First-principles data

compound; space group; case; functional; remark; result
chalcopyrite-type zinc silicon phosphide; -; (110) face; the study of adsorption in HSE06+D4 (starting from r2SCAN+rVV10's structures); -; HSE06-D4 Ead of H -0.12 eV
Ti₁₆C₅N₃; No. 8; (201) face; the study of adsorption in HSE06+D4 (starting from r2SCAN's structures); on one of two sides that nearly tie; HSE06-D4 Ead of H -1.60 eV
MgZn₂S₃; No. 36; (100) face; the study of adsorption in HSE06+D4 (starting from r2SCAN's structures); -; HSE06-D4 Ead of H 1.92 eV
SnGe₃O₈; No. 71; (011) face; the study of adsorption in HSE06+D4 (starting from r2SCAN's structures); -; HSE06-D4 Ead of H 0.076 eV
La2Ir2Ga; Cmce; (010) surface; the study of adsorption in HSE06+D4 (starting from r2SCAN's structures); -; "HSE06-D4 Ead of H -0.52 eV; HSE06-D4 Ead of S -2.944 eV; HSE06-D4 adsorption energy of H relative to that of S 2.42 eV"
Zr₆Sn₂O; No. 128; (101) face; the study of adsorption in HSE06+D4 (starting from r2SCAN's structures); -; HSE06-D4 Ead of H -1.43 eV
wurtzite ZnO; P63mc; (10-10) surface; the study of adsorption in HSE06+D4 (starting from r2SCAN's structures); at this coverage; HSE06-D4 Ead of H 0.31 eV
Pr₂Pt₃; No. 64; (010) face; the study of adsorption in HSE06+D4 (starting from r2SCAN's structures); -; "HSE06-D4 Ead of H -0.75 eV; CO adsorption energy (HSE06+D4) -1.86 eV; E_ads(H) − E_ads(CO) (HSE06+D4) 1.11 eV"
Ag2MgGeSe4; I-4; (110) surface; the study of adsorption in HSE06+D4 (starting from r2SCAN+rVV10's structures); at this coverage; HSE06-D4 Ead of H 0.92 eV
mercury peroxide; No. 12; (11-1) face; the study of adsorption in HSE06+D4 (starting from r2SCAN's structures); -; HSE06-D4 Ead of H -1.93 eV
TmNi₂Si₂; No. 139; (112) face; the study of adsorption in HSE06+D4 (starting from r2SCAN's structures); -; HSE06-D4 Ead of H -0.783 eV
Zr5CrSb2; I4/mcm; (100) surface; the study of adsorption in HSE06+D4 (starting from r2SCAN's structures); -; HSE06-D4 Ead of H -1.28 eV